Compound  Symmetry  Case  Theory  Proportion of states on the magnetic ions at that gap's poorer edge [%]
iron oxide Fe3O5  #15  double counting: following, bands: pbesol, kelvin: 600  PBEsol+DMFT at 600 K  0.00
pyrochlore Lu2V2O7  -  double counting: following, bands: r2scan, kelvin: 600  r2SCAN+DMFT at 600 K  85
La3NiAlSe7  P63  double counting: following, bands: pbesol, kelvin: 600  PBEsol+DMFT at 600 K  18
calcium iron molybdenum oxide Ca2FeMoO6  #2  double counting: following, kelvin: 600  PBEsol+DMFT at 600 K  0.00